Computed values

- wurtzite AlN (P63mc), Li on Al's site next to Si on Al's site, charge 0, spin 1/2, about C1 symmetry, nucleus: Al with 4 N at 1.87 to 1.91 Å, 1.89 Å from the atom with the most spin, the lower in isotropic coupling's size of 2 such: r2SCAN on HSE06 geometries (remark: the isotropic part lacks core polarization) isotropic ²⁷Al HFCC -25.4 MHz, axial part b of the aluminum-27 hyperfine interaction (A∥ = A_iso + 2b) 0.67 MHz
- α-aluminum(III) oxide, (Mg_Al + Hf_Al) complex, charge -1, spin 1/2, about C3 symmetry, nucleus: Al with 6 O at 1.82 to 2.00 Å, 2.9 Å from the atom with the most spin, mean of 3 alike: r2SCAN on HSE06 geometries (remark: the isotropic part lacks core polarization) isotropic ²⁷Al HFCC 15.4 MHz, axial part b of the aluminum-27 hyperfine interaction (A∥ = A_iso + 2b) 0.46 MHz